1. Al8CuY2 (P4/mmm, No. 123): r2SCAN bulk elastic modulus 82 GPa
2. HfK3La3Se8 (R-3m, No. 166): r2SCAN+rVV10 shifted to the HSE06 gap calculated E_onset − Eg 0.40 eV, direct absorption edge (α = 10 μm⁻¹) 3.21 eV, direct-transition absorption coefficient α(589 nm) 0.00 per μm, ideal solar conversion efficiency of a 0.5 micron thick PV cell without phonon-assisted absorption 7.6 %
3. Ba2Se6Y3 (C2/m, No. 12): r2SCAN+rVV10 formation energy -2.26 eV/atom
4. Ba2SrIn2O6 (I4/mmm): r2SCAN CBM effective mass 0.36 m_0